[DD-r²SCAN] monoclinic HfO2 in P21/c, Ir on Hf's site, net spin 0 μB at charge -5 and 1 μB at charge -6, in a metastable form at charge -5 (remark: the same atoms are lower as another defect; an unsure charge correction; such values missed their lab check): relaxation energy (charge -5, from the geometry of charge -6) = 1.43 eV, Huang Rhys factor (charge -5, from the geometry of charge -6) = 49, effective phonon energy (charge -5, along the -5/-6 configuration coordinate) = 25 meV, relaxation energy (charge -6, from the geometry of charge -5) = 1.57 eV, Huang Rhys factor (charge -6, from the geometry of charge -5) = 64, effective phonon energy (charge -6, along the -5/-6 configuration coordinate) = 21 meV